Relaxed structures from a DFT study of interstitial O at the coincidence interface of Al3Sc(111) with O-terminated α-quartz SiO2(0001)

They can include metastable forms and reference structures, such as a clean host or a free molecule. Learned potentials proposed many of the starting structures, and made any amorphous part.

A periodic cell (Al60O49Sc20Si20), relaxed in r2SCAN with the first 24 atoms held:
149
Lattice="8.6688 5.0049 0 -8.6688 5.0049 0 -0.9895 0.6145 26.0755" pbc="T T T"
Si -1.861 3.516 21.544
Si -6.321 6.066 21.567
Si 2.376 6.011 21.687
Si -1.43 8.113 21.749
O 2.099 2.583 21.96
O -2.145 4.993 22.058
O 1.904 7.372 22.425
O -1.345 9.436 22.685
O -1.459 2.54 22.798
O 2.559 5.065 23.048
O -6.461 5.19 22.994
O -0.917 7.055 22.97
Al 2.22 3.282 23.623
Al -2.137 5.674 23.707
Al 2.312 8.431 23.849
Sc 6.624 5.895 24.072
Al -0.446 3.307 24.202
Sc 0.767 5.935 24.161
Al -0.732 8.459 24.285
Al -3.807 3.241 24.42
Al 3.835 5.717 24.376
Sc -4.898 5.806 24.434
Al -7.719 5.936 24.428
Al -3.647 8.241 24.405
Sc -1.064 3.612 0.396
Al 3.334 6.044 0.43
Sc 1.83 8.502 0.446
Al 0.357 1.08 0.513
Al 1.852 3.609 0.501
Al 0.377 6.057 0.501
Al -1.1 8.586 0.48
Al -3.948 3.562 0.646
Al -5.403 6.03 0.584
Al 6.193 6.038 0.577
Al -2.523 6.086 0.621
Sc 4.691 3.521 0.66
Al -1.045 1.905 2.867
Sc 1.838 1.901 2.884
Al -5.404 4.383 2.908
Al -2.486 4.376 2.907
Al 0.379 4.398 2.869
Al 3.256 4.406 2.909
Al 6.17 4.402 2.941
Al -3.942 6.882 2.948
Sc -1.05 6.918 2.885
Al 1.832 6.894 2.879
Sc 4.716 6.877 2.922
Al 0.393 9.413 2.875
Al 0.398 2.744 5.241
Al -6.828 5.237 5.247
Al -1.045 5.242 5.249
Al 0.404 7.747 5.237
Al -2.485 2.736 5.264
Al 3.286 2.74 5.269
Sc -3.933 5.218 5.283
Al 4.733 5.237 5.3
Sc 1.844 5.25 5.269
Sc 7.621 5.25 5.261
Al -2.495 7.736 5.281
Al 3.296 7.728 5.284
Al 0.39 1.053 7.592
Sc -1.036 3.59 7.604
Al 1.842 3.591 7.616
Al -5.377 6.052 7.598
Al -2.522 6.054 7.633
Al 0.391 6.078 7.616
Al -1.048 8.579 7.596
Sc 1.848 8.553 7.615
Al -3.921 3.552 7.685
Sc 4.715 3.57 7.683
Al 3.299 6.074 7.687
Al 6.171 6.08 7.667
Al -0.998 1.921 9.944
Sc 1.851 1.927 9.879
Al -5.41 4.378 9.942
Sc -1.07 6.89 9.918
Al 0.434 4.441 10.009
Al 6.316 4.465 9.962
Al -3.956 6.824 9.998
Al 0.378 9.391 9.96
Sc 4.742 6.912 10.104
Al -2.41 4.366 10.151
Al 3.246 4.432 10.235
Al 1.795 6.833 10.171
O -2.172 2.815 11.302
Al -7.134 5.438 12.1
Al -2.545 7.582 12.164
Al 5.099 4.886 12.277
Al 2.39 8.019 12.444
Al 2.235 2.999 12.469
Sc -4.309 4.947 12.456
Al -0.077 6.74 12.555
Sc -1.053 2.017 12.816
O 0.625 3.328 13.272
O -8.585 5.346 13.362
O -3.386 6.52 13.41
O -4.758 3.044 13.476
O 5.718 6.147 13.536
O 1.002 7.894 13.708
O -0.497 5.614 13.827
O 3.185 3.103 13.966
Si 4.584 6.915 14.439
Si 0.119 4.312 14.469
Si 0.329 9.189 14.488
Si -4.369 7.143 14.557
O 3.49 5.838 14.946
O -1.045 3.27 15.046
O -5.028 5.763 15.138
O -1.045 8.644 15.117
O 1.175 4.687 15.624
O -3.424 2.623 15.73
O -7.453 4.86 15.662
O -3.488 7.834 15.704
Si 2.516 5.401 16.177
Si -6.086 5.438 16.316
Si -2.084 8.309 16.308
Si -2.036 3.154 16.355
O -2.185 4.614 17.001
O 2.169 6.776 16.968
O 6.287 4.668 17.107
O -5.475 4.253 17.209
O 3.192 4.334 17.185
O -6.288 6.776 17.206
O -1.496 7.159 17.276
O -1.462 2.098 17.435
Si -1.687 5.752 18.05
Si 2.781 7.897 17.962
Si 2.802 3.06 18.114
Si 6.995 5.66 18.158
O 4.129 7.334 18.635
O -0.25 10.026 18.558
O -0.256 5.332 18.651
O 1.528 3.445 19.017
O -4.598 7.743 19.064
O 1.683 8.253 19.081
O -2.796 5.869 19.214
O 6.048 5.783 19.467
Si 0.58 9.245 19.707
Si 0.462 4.392 19.76
Si 4.852 6.763 19.956
Si -3.767 6.806 20.108
O -0.645 3.466 20.463
O -0.393 8.26 20.533
O -7.399 5.396 20.58
O -3.196 2.94 20.829
O 1.177 5.387 20.822
O 3.747 5.987 20.849
O -4.826 5.893 20.933
O -2.866 7.728 21.106

A periodic cell (Al60O49Sc20Si20), relaxed in r2SCAN with the first 24 atoms held:
149
Lattice="8.6688 5.0049 0 -8.6688 5.0049 0 -0.9895 0.6145 26.0755" pbc="T T T"
Si -1.861 3.516 21.544
Si -6.321 6.066 21.567
Si 2.376 6.011 21.687
Si -1.43 8.113 21.749
O 2.099 2.583 21.96
O -2.145 4.993 22.058
O 1.904 7.372 22.425
O -1.345 9.436 22.685
O -1.459 2.54 22.798
O 2.559 5.065 23.048
O -6.461 5.19 22.994
O -0.917 7.055 22.97
Al 2.22 3.282 23.623
Al -2.137 5.674 23.707
Al 2.312 8.431 23.849
Sc 6.624 5.895 24.072
Al -0.446 3.307 24.202
Sc 0.767 5.935 24.161
Al -0.732 8.459 24.285
Al -3.807 3.241 24.42
Al 3.835 5.717 24.376
Sc -4.898 5.806 24.434
Al -7.719 5.936 24.428
Al -3.647 8.241 24.405
Sc -1.056 3.602 0.39
Al 3.34 6.033 0.425
Sc 1.84 8.492 0.434
Al 0.365 1.072 0.506
Al 1.863 3.596 0.489
Al 0.388 6.046 0.496
Al -1.09 8.577 0.473
Sc 4.701 3.51 0.649
Al -3.94 3.555 0.638
Al -5.393 6.022 0.577
Al 6.204 6.029 0.567
Al -2.51 6.078 0.61
Al -1.029 1.892 2.853
Sc 1.853 1.888 2.874
Al -5.387 4.369 2.892
Al -2.469 4.361 2.893
Al 0.395 4.38 2.855
Al 3.27 4.389 2.888
Al 6.19 4.384 2.921
Al -3.925 6.864 2.931
Sc -1.033 6.899 2.869
Al 1.851 6.875 2.856
Sc 4.736 6.859 2.899
Al 0.409 9.396 2.854
Al -2.453 2.719 5.24
Al 0.42 2.72 5.242
Al -6.803 5.223 5.222
Al -1.019 5.215 5.235
Sc 1.868 5.22 5.24
Sc 7.652 5.225 5.229
Al 0.428 7.72 5.207
Al 3.324 7.705 5.244
Al 3.309 2.714 5.252
Sc -3.909 5.203 5.26
Al 4.759 5.209 5.259
Al -2.464 7.709 5.255
Sc 1.885 8.549 7.533
Al 0.417 1.036 7.606
Al -3.896 3.547 7.632
Sc 4.754 3.543 7.629
Sc -1.022 3.558 7.606
Al 1.864 3.557 7.627
Al -5.358 6.045 7.594
Al -2.484 6.027 7.628
Al 0.428 6.045 7.59
Al 3.324 6.049 7.628
Al 6.21 6.048 7.599
Al -1.001 8.541 7.558
Al -5.383 4.338 9.905
Al 6.363 4.387 9.873
Al -3.883 6.78 9.949
Sc -0.985 6.838 9.946
Al 1.887 6.885 9.936
Al 0.438 9.34 9.898
Al -0.975 1.843 9.956
Sc 1.9 1.91 9.957
Al 0.459 4.417 10.003
Sc 4.807 6.882 9.981
Al 3.391 4.404 10.135
Al -2.378 4.306 10.233
Al -7.093 5.265 12.097
Al 5.349 4.983 12.224
Al -2.474 7.533 12.168
Sc -4.323 4.788 12.499
Al 2.157 4.059 12.555
Al 2.359 7.569 12.606
Sc -0.804 2.051 12.801
O 1.721 5.836 12.842
Al -0.039 6.511 12.896
O 0.584 3.491 13.341
O -3.538 6.547 13.294
O -8.501 5.354 13.39
O -4.786 2.916 13.541
O 5.895 6.23 13.523
O 3.193 3.348 13.812
O 0.932 7.911 13.82
O -0.754 5.586 14.216
Si -4.496 7.263 14.414
Si 4.724 6.88 14.478
Si 0.285 9.214 14.558
Si 0.101 4.329 14.674
O -5.258 5.928 15.004
O 3.743 5.75 15.073
O -1.14 8.731 15.116
O -0.831 3.139 15.31
O -3.567 7.844 15.605
O -3.327 2.689 15.718
O 1.298 4.735 15.664
O -7.538 4.877 15.767
Si 2.641 5.428 16.222
Si -6.142 5.514 16.298
Si -2.189 8.318 16.273
Si -1.975 3.125 16.47
O 2.275 6.846 16.922
O -5.427 4.338 17.142
O -2.162 4.595 17.067
O 6.196 4.648 17.135
O -6.307 6.827 17.228
O -1.589 7.165 17.235
O 3.24 4.378 17.292
O -1.533 2.065 17.591
Si 2.842 7.983 17.921
Si -1.701 5.783 18.062
Si 2.789 3.089 18.16
Si 6.926 5.593 18.214
O 4.176 7.42 18.632
O -0.313 9.966 18.585
O -0.257 5.418 18.677
O 1.495 3.481 19.025
O 1.717 8.308 19.028
O -4.636 7.736 19.125
O -2.804 5.885 19.233
O 5.981 5.712 19.523
Si 0.587 9.233 19.707
Si 0.438 4.433 19.766
Si 4.84 6.775 19.954
Si -3.774 6.804 20.136
O -0.669 3.487 20.444
O -7.396 5.401 20.569
O -0.356 8.233 20.558
O 3.708 6.003 20.809
O -3.2 2.923 20.856
O 1.15 5.39 20.86
O -4.815 5.878 20.971
O -2.867 7.738 21.117

A periodic cell (Al60O49Sc20Si20), relaxed in r2SCAN with the first 24 atoms held:
149
Lattice="8.6688 5.0049 0 -8.6688 5.0049 0 -0.9895 0.6145 26.0755" pbc="T T T"
Si -1.861 3.516 21.544
Si -6.321 6.066 21.567
Si 2.376 6.011 21.687
Si -1.43 8.113 21.749
O 2.099 2.583 21.96
O -2.145 4.993 22.058
O 1.904 7.372 22.425
O -1.345 9.436 22.685
O -1.459 2.54 22.798
O 2.559 5.065 23.048
O -6.461 5.19 22.994
O -0.917 7.055 22.97
Al 2.22 3.282 23.623
Al -2.137 5.674 23.707
Al 2.312 8.431 23.849
Sc 6.624 5.895 24.072
Al -0.446 3.307 24.202
Sc 0.767 5.935 24.161
Al -0.732 8.459 24.285
Al -3.807 3.241 24.42
Al 3.835 5.717 24.376
Sc -4.898 5.806 24.434
Al -7.719 5.936 24.428
Al -3.647 8.241 24.405
Sc -1.063 3.608 0.395
Al 3.333 6.04 0.428
Sc 1.832 8.499 0.441
Al 0.359 1.079 0.509
Al 1.855 3.604 0.496
Al 0.38 6.053 0.498
Al -1.097 8.582 0.477
Al -3.948 3.559 0.642
Al -5.403 6.028 0.579
Al 6.194 6.035 0.572
Al -2.52 6.082 0.617
Sc 4.693 3.517 0.654
Al -1.044 1.901 2.861
Sc 1.839 1.898 2.882
Al -5.401 4.377 2.9
Al -2.48 4.37 2.903
Al 0.379 4.391 2.865
Al 3.257 4.4 2.899
Al 6.173 4.395 2.932
Al -3.94 6.873 2.937
Sc -1.047 6.909 2.878
Al 1.836 6.884 2.863
Sc 4.72 6.871 2.91
Al 0.397 9.404 2.863
Al -6.824 5.232 5.233
Sc 7.629 5.238 5.236
Al 0.407 7.735 5.218
Al -2.472 2.727 5.267
Al 0.395 2.738 5.253
Al 3.293 2.73 5.258
Sc -3.925 5.212 5.27
Al -1.039 5.227 5.259
Sc 1.847 5.243 5.26
Al 4.738 5.232 5.286
Al -2.488 7.723 5.264
Al 3.308 7.717 5.261
Al 0.378 1.031 7.588
Al -3.917 3.538 7.642
Al 1.85 3.578 7.593
Al -5.373 6.038 7.576
Al -2.509 6.027 7.641
Al 0.419 6.06 7.62
Al 6.179 6.065 7.63
Sc 1.859 8.541 7.566
Al -1.032 8.556 7.559
Sc -1.015 3.57 7.674
Sc 4.724 3.554 7.652
Al 3.287 6.05 7.68
Sc 1.848 1.921 9.856
Al -5.405 4.396 9.898
Al 6.357 4.444 9.9
Sc -1.038 6.879 9.923
Al 0.406 9.392 9.869
Al -1.026 1.878 10.036
Al -3.94 6.828 9.973
Sc 4.741 6.924 10.03
Al 1.818 6.917 10.092
Al -2.425 4.334 10.211
Al 3.442 4.441 10.16
Al 0.387 4.467 10.159
O 1.933 3.843 11.085
Al -7.108 5.354 12.046
Al -2.562 7.667 12.121
Al 5.203 5.047 12.216
Sc -4.235 4.947 12.435
Al 2.468 7.965 12.429
Al -0.103 6.717 12.544
Al 2.15 2.836 12.579
Sc -0.997 1.909 12.922
O -8.56 5.249 13.339
O 0.594 3.227 13.377
O -3.358 6.568 13.382
O -4.744 3.078 13.535
O 5.772 6.211 13.598
O 1.049 7.82 13.683
O -0.479 5.573 13.809
O 3.219 3.139 13.931
Si 0.104 4.294 14.513
Si 4.598 6.944 14.484
Si -4.336 7.175 14.536
Si 0.388 9.111 14.478
O 3.512 5.839 14.954
O -1.07 3.293 15.116
O -4.997 5.8 15.129
O -0.979 8.578 15.132
O 1.185 4.693 15.635
O -7.395 4.829 15.625
O -3.463 7.873 15.684
O -3.444 2.628 15.803
Si 2.529 5.41 16.18
Si -6.053 5.445 16.301
Si -2.058 8.324 16.306
Si -2.061 3.18 16.417
O -2.218 4.65 17.033
O 2.181 6.792 16.959
O 6.329 4.714 17.057
O -5.451 4.271 17.215
O 3.201 4.342 17.192
O -6.287 6.784 17.186
O -1.515 7.19 17.318
O -1.469 2.141 17.502
Si 2.792 7.911 17.958
Si 2.801 3.061 18.109
Si -1.691 5.775 18.078
Si 6.998 5.674 18.164
O -0.252 5.34 18.65
O 4.13 7.339 18.64
O -0.251 10.033 18.562
O 1.525 3.444 19.009
O -4.602 7.735 19.062
O 1.683 8.263 19.068
O -2.783 5.878 19.255
O 6.028 5.753 19.461
Si 0.579 9.246 19.706
Si 0.463 4.393 19.758
Si 4.852 6.754 19.956
Si -3.771 6.815 20.122
O -0.645 3.47 20.463
O -0.395 8.258 20.53
O -7.398 5.394 20.581
O -3.188 2.928 20.825
O 1.179 5.386 20.82
O 3.746 5.984 20.849
O -4.825 5.894 20.941
O -2.875 7.745 21.118

A periodic cell (Al60O49Sc20Si20), relaxed in r2SCAN with the first 24 atoms held:
149
Lattice="8.6688 5.0049 0 -8.6688 5.0049 0 -0.9895 0.6145 26.0755" pbc="T T T"
Si -1.861 3.516 21.544
Si -6.321 6.066 21.567
Si 2.376 6.011 21.687
Si -1.43 8.113 21.749
O 2.099 2.583 21.96
O -2.145 4.993 22.058
O 1.904 7.372 22.425
O -1.345 9.436 22.685
O -1.459 2.54 22.798
O 2.559 5.065 23.048
O -6.461 5.19 22.994
O -0.917 7.055 22.97
Al 2.22 3.282 23.623
Al -2.137 5.674 23.707
Al 2.312 8.431 23.849
Sc 6.624 5.895 24.072
Al -0.446 3.307 24.202
Sc 0.767 5.935 24.161
Al -0.732 8.459 24.285
Al -3.807 3.241 24.42
Al 3.835 5.717 24.376
Sc -4.898 5.806 24.434
Al -7.719 5.936 24.428
Al -3.647 8.241 24.405
Sc -1.095 3.591 0.394
Al 3.303 6.023 0.423
Sc 1.798 8.481 0.443
Al 0.327 1.059 0.507
Al 1.817 3.588 0.498
Al 0.343 6.037 0.493
Al -1.13 8.566 0.476
Al -3.984 3.535 0.63
Sc 4.654 3.496 0.642
Al -5.43 6.004 0.585
Al 6.161 6.019 0.571
Al -2.554 6.065 0.62
Al -1.104 1.868 2.861
Sc 1.779 1.863 2.879
Al -5.462 4.343 2.894
Al -2.544 4.338 2.894
Al 0.321 4.36 2.857
Al 3.198 4.369 2.889
Al 6.115 4.364 2.923
Al -3.999 6.845 2.93
Sc 4.658 6.842 2.901
Sc -1.105 6.878 2.877
Al 1.775 6.854 2.865
Al 0.336 9.374 2.866
Al -2.569 2.682 5.249
Al 0.31 2.691 5.242
Al 3.201 2.683 5.249
Al -6.91 5.18 5.24
Al -1.128 5.182 5.245
Sc 1.758 5.188 5.246
Sc 7.546 5.193 5.241
Al 0.328 7.69 5.227
Sc -4.018 5.174 5.252
Al 4.651 5.188 5.26
Al -2.569 7.68 5.253
Al 3.214 7.673 5.263
Al 0.273 0.985 7.621
Al -4.034 3.502 7.622
Sc -1.152 3.504 7.615
Al 1.735 3.537 7.625
Sc 4.611 3.494 7.603
Al -5.483 5.993 7.581
Al -2.619 5.978 7.616
Al 0.299 5.996 7.605
Al 3.194 5.998 7.627
Al 6.063 6.005 7.602
Al -1.142 8.498 7.559
Sc 1.748 8.485 7.611
Al 6.142 4.338 9.843
Sc 1.753 1.875 9.89
Al -5.511 4.321 9.941
Sc -1.148 6.821 9.909
Al -4.025 6.799 9.977
Sc 4.596 6.851 9.98
Al 0.272 9.339 9.972
Al -1.162 1.811 10.051
Al -2.546 4.29 10.108
Al 0.289 4.342 10.059
Al 3.185 4.347 10.125
Al 1.705 6.764 10.144
Al -7.057 5.333 12.079
Al 5.307 5.454 12.239
Al -2.452 7.535 12.177
Al 2.298 2.936 12.435
Sc -4.214 4.9 12.434
Al 2.559 7.89 12.433
Al 0.027 6.718 12.494
Sc -0.761 2.008 12.937
O 5.858 4.012 12.941
O 0.771 3.348 13.347
O -8.448 5.295 13.404
O -3.295 6.458 13.386
O -4.739 3.17 13.625
O 5.968 6.558 13.618
O 1.12 7.857 13.668
O -0.383 5.622 13.797
O 3.318 3.108 13.85
Si 0.267 4.378 14.51
Si 4.743 7.107 14.546
Si -4.242 7.187 14.509
Si 0.473 9.12 14.519
O 3.77 5.894 15.017
O -0.857 3.354 15.171
O -4.944 5.849 15.154
O -0.866 8.551 15.181
O 1.376 4.809 15.582
O -7.31 4.829 15.67
O -3.386 7.876 15.68
O -3.327 2.833 15.844
Si 2.699 5.507 16.184
Si -5.996 5.524 16.327
Si -2.01 8.398 16.305
Si -1.906 3.302 16.435
O 2.298 6.914 16.892
O -2.063 4.791 16.998
O 6.381 4.843 16.964
O -6.273 6.894 17.154
O -5.396 4.408 17.318
O 3.279 4.441 17.255
O -1.508 7.346 17.43
O -1.404 2.241 17.548
Si 2.829 8.005 17.964
Si 2.821 3.137 18.115
Si 7.019 5.748 18.139
Si -1.648 5.889 18.111
O -0.255 10.07 18.565
O -0.225 5.449 18.712
O 4.141 7.406 18.665
O 1.525 3.513 18.993
O 1.663 8.278 19.04
O -4.614 7.761 19.092
O -2.788 5.897 19.25
O 6.019 5.778 19.418
Si 0.569 9.26 19.695
Si 0.455 4.428 19.768
Si 4.849 6.764 19.953
Si -3.776 6.826 20.127
O -0.66 3.485 20.442
O -0.401 8.27 20.526
O -7.397 5.394 20.583
O 3.731 5.978 20.825
O -3.194 2.909 20.862
O 1.156 5.376 20.874
O -4.823 5.894 20.948
O -2.879 7.747 21.131

A periodic cell (Al60O49Sc20Si20), relaxed in r2SCAN with the first 24 atoms held:
149
Lattice="8.6688 5.0049 0 -8.6688 5.0049 0 -0.9895 0.6145 26.0755" pbc="T T T"
Si -1.861 3.516 21.544
Si -6.321 6.066 21.567
Si 2.376 6.011 21.687
Si -1.43 8.113 21.749
O 2.099 2.583 21.96
O -2.145 4.993 22.058
O 1.904 7.372 22.425
O -1.345 9.436 22.685
O -1.459 2.54 22.798
O 2.559 5.065 23.048
O -6.461 5.19 22.994
O -0.917 7.055 22.97
Al 2.22 3.282 23.623
Al -2.137 5.674 23.707
Al 2.312 8.431 23.849
Sc 6.624 5.895 24.072
Al -0.446 3.307 24.202
Sc 0.767 5.935 24.161
Al -0.732 8.459 24.285
Al -3.807 3.241 24.42
Al 3.835 5.717 24.376
Sc -4.898 5.806 24.434
Al -7.719 5.936 24.428
Al -3.647 8.241 24.405
Sc -1.103 3.611 0.388
Al 3.295 6.041 0.421
Sc 1.788 8.498 0.443
Al 0.319 1.077 0.505
Al 1.809 3.606 0.501
Al 0.333 6.055 0.491
Al -1.139 8.585 0.473
Sc 4.644 3.515 0.646
Al -3.993 3.552 0.63
Al -5.439 6.024 0.586
Al 6.152 6.035 0.571
Al -2.568 6.083 0.622
Al -1.121 1.901 2.852
Sc 1.762 1.894 2.885
Al -5.483 4.374 2.897
Al -2.566 4.374 2.89
Al 0.304 4.393 2.855
Al 3.178 4.398 2.893
Al 6.094 4.396 2.928
Al -4.018 6.88 2.937
Sc -1.122 6.915 2.872
Al 1.756 6.887 2.869
Sc 4.636 6.869 2.898
Al 0.318 9.406 2.864
Al -2.601 2.729 5.222
Al 0.296 2.73 5.239
Al -6.931 5.225 5.243
Al -1.158 5.245 5.222
Sc 7.525 5.245 5.239
Al 0.302 7.74 5.228
Al 3.177 2.728 5.263
Sc -4.047 5.22 5.262
Sc 1.727 5.226 5.259
Al 4.618 5.221 5.266
Al -2.597 7.732 5.264
Al 3.18 7.714 5.262
Sc -1.207 3.595 7.538
Al 0.241 1.054 7.632
Al -4.082 3.55 7.612
Al 3.147 6.047 7.648
Al -5.526 6.057 7.604
Al -2.665 6.058 7.615
Al 0.25 6.073 7.588
Al 6.006 6.066 7.562
Sc 1.715 8.543 7.623
Al -1.162 8.578 7.572
Al 1.685 3.589 7.671
Sc 4.576 3.562 7.666
Al -1.262 1.908 9.819
Al -5.514 4.377 9.935
Al 6.193 4.446 9.897
Sc -1.176 6.89 9.9
Sc 1.705 1.936 9.979
Al -2.638 4.364 9.998
Al -4.052 6.835 10.007
Sc 4.565 6.892 9.974
Al 0.271 9.412 10.014
Al 0.204 4.428 10.066
Al 1.673 6.814 10.178
Al 3.15 4.412 10.255
O -0.115 2.819 10.959
Al 5.241 5.115 12.244
Al -6.948 5.344 12.162
Al -2.542 7.691 12.158
Sc -4.141 4.901 12.436
Al 2.534 7.901 12.448
Al -0.068 6.761 12.527
Al 2.419 2.958 12.556
Sc -0.682 1.954 12.712
O 0.822 3.29 13.367
O -8.398 5.287 13.443
O -3.297 6.537 13.397
O -4.647 3.057 13.506
O 5.962 6.284 13.531
O -0.428 5.545 13.73
O 1.111 7.823 13.704
O 3.347 3.116 14.036
Si 0.262 4.338 14.483
Si 4.795 6.977 14.454
Si 0.486 9.108 14.544
Si -4.23 7.119 14.603
O 3.761 5.847 14.988
O -0.824 3.327 15.194
O -4.894 5.748 15.19
O -0.893 8.578 15.174
O 1.346 4.847 15.547
O -3.272 2.739 15.734
O -7.282 4.761 15.715
O -3.346 7.803 15.749
Si 2.687 5.486 16.159
Si -1.903 3.249 16.413
Si -5.969 5.461 16.362
Si -1.972 8.351 16.353
O 2.313 6.892 16.884
O -2.117 4.725 17.008
O 6.374 4.771 17.037
O 3.252 4.406 17.227
O -6.243 6.849 17.153
O -5.36 4.364 17.365
O -1.423 7.271 17.421
O -1.423 2.195 17.545
Si 2.846 7.954 17.981
Si 2.837 3.104 18.107
Si -1.636 5.819 18.102
Si 7.032 5.713 18.17
O -0.227 10.044 18.564
O -0.21 5.356 18.676
O 4.157 7.328 18.659
O 1.553 3.452 19.015
O -4.576 7.748 19.063
O 1.683 8.236 19.06
O -2.759 5.883 19.256
O 6.059 5.758 19.47
Si 0.589 9.233 19.701
Si 0.48 4.383 19.77
Si 4.869 6.74 19.971
Si -3.76 6.815 20.119
O -0.643 3.465 20.462
O -0.394 8.257 20.53
O -7.384 5.376 20.582
O -3.192 2.92 20.847
O 1.176 5.372 20.846
O -4.823 5.9 20.939
O 3.751 5.972 20.855
O -2.875 7.744 21.127

A periodic cell (Al60O49Sc20Si20), relaxed in r2SCAN with the first 24 atoms held:
149
Lattice="8.6688 5.0049 0 -8.6688 5.0049 0 -0.9895 0.6145 26.0755" pbc="T T T"
Si -1.861 3.516 21.544
Si -6.321 6.066 21.567
Si 2.376 6.011 21.687
Si -1.43 8.113 21.749
O 2.099 2.583 21.96
O -2.145 4.993 22.058
O 1.904 7.372 22.425
O -1.345 9.436 22.685
O -1.459 2.54 22.798
O 2.559 5.065 23.048
O -6.461 5.19 22.994
O -0.917 7.055 22.97
Al 2.22 3.282 23.623
Al -2.137 5.674 23.707
Al 2.312 8.431 23.849
Sc 6.624 5.895 24.072
Al -0.446 3.307 24.202
Sc 0.767 5.935 24.161
Al -0.732 8.459 24.285
Al -3.807 3.241 24.42
Al 3.835 5.717 24.376
Sc -4.898 5.806 24.434
Al -7.719 5.936 24.428
Al -3.647 8.241 24.405
Sc -1.084 3.605 0.396
Al 3.311 6.039 0.427
Sc 1.807 8.496 0.445
Al 0.335 1.074 0.51
Al 1.829 3.603 0.501
Al 0.356 6.051 0.501
Al -1.12 8.58 0.478
Sc 4.666 3.514 0.65
Al -3.973 3.552 0.637
Al -5.422 6.023 0.583
Al 6.172 6.033 0.575
Al -2.544 6.081 0.621
Al -1.085 1.898 2.866
Sc 1.795 1.89 2.882
Al -5.446 4.371 2.902
Al -2.525 4.366 2.902
Al 0.337 4.386 2.868
Al 3.212 4.397 2.897
Al 6.132 4.391 2.931
Al -3.982 6.871 2.933
Sc -1.088 6.904 2.886
Al 1.792 6.883 2.874
Sc 4.676 6.87 2.91
Al 0.35 9.402 2.872
Al -6.887 5.221 5.249
Al 0.35 7.734 5.24
Al -2.541 2.727 5.266
Al 0.334 2.731 5.259
Al 3.22 2.72 5.252
Sc -3.994 5.21 5.257
Al -1.105 5.222 5.263
Sc 1.785 5.229 5.267
Al 4.674 5.232 5.27
Sc 7.569 5.239 5.251
Al -2.546 7.719 5.261
Al 3.234 7.715 5.273
Al 0.294 1.035 7.635
Al -4.005 3.548 7.636
Al 1.776 3.578 7.627
Sc 4.634 3.554 7.606
Al -5.45 6.044 7.585
Al -2.598 6.043 7.61
Al 0.336 6.056 7.626
Al 6.087 6.062 7.621
Sc 1.773 8.54 7.622
Al -1.12 8.554 7.569
Sc -1.107 3.577 7.665
Al 3.204 6.044 7.664
Sc 1.781 1.922 9.908
Al -5.447 4.414 9.926
Al 6.192 4.391 9.854
Sc -1.137 6.857 9.916
Al -1.153 1.844 10.049
Al -3.991 6.855 9.953
Sc 4.604 6.908 10.012
Al 0.316 9.367 10.007
Al -2.559 4.325 10.088
Al 1.764 6.895 10.148
Al 0.32 4.323 10.167
Al 3.274 4.376 10.164
O 0.482 5.884 11.204
Al -7.022 5.385 12.096
Al 5.229 5.163 12.2
Al -2.533 7.776 12.154
Sc -4.145 4.954 12.434
Al 2.551 8.002 12.442
Al 2.234 3.003 12.46
Al -0.224 6.751 12.672
Sc -0.847 1.955 12.891
O 0.649 3.414 13.281
O -3.417 6.643 13.328
O -8.45 5.297 13.411
O -4.669 3.124 13.563
O 5.885 6.286 13.584
O 1.07 7.793 13.655
O -0.631 5.598 13.914
O 3.174 3.147 13.954
Si 0.137 4.355 14.514
Si 4.706 6.985 14.487
Si -4.35 7.215 14.532
Si 0.459 9.102 14.497
O 3.639 5.862 14.962
O -0.916 8.589 15.148
O -0.905 3.243 15.165
O -4.939 5.826 15.166
O 1.253 4.81 15.57
O -3.429 7.928 15.636
O -7.294 4.751 15.657
O -3.34 2.671 15.802
Si 2.607 5.461 16.158
Si -5.994 5.456 16.331
Si -2.035 8.358 16.292
Si -1.952 3.189 16.429
O 2.257 6.852 16.921
O -2.125 4.673 17.004
O 6.354 4.757 17.034
O 3.212 4.367 17.186
O -6.287 6.808 17.179
O -5.374 4.326 17.291
O -1.527 7.231 17.329
O -1.423 2.161 17.555
Si 2.839 7.94 17.969
Si 2.801 3.087 18.102
Si -1.677 5.805 18.073
Si 7.021 5.679 18.175
O 4.159 7.327 18.647
O -0.239 10.011 18.562
O -0.244 5.393 18.676
O 1.519 3.473 18.993
O -4.61 7.751 19.063
O 1.706 8.256 19.07
O -2.8 5.878 19.227
O 6.046 5.739 19.471
Si 0.594 9.231 19.709
Si 0.458 4.41 19.759
Si 4.866 6.738 19.965
Si -3.774 6.819 20.109
O -0.65 3.479 20.455
O -0.381 8.25 20.539
O -7.394 5.389 20.581
O -3.187 2.915 20.838
O 1.175 5.383 20.836
O 3.746 5.974 20.849
O -4.825 5.899 20.937
O -2.868 7.741 21.105
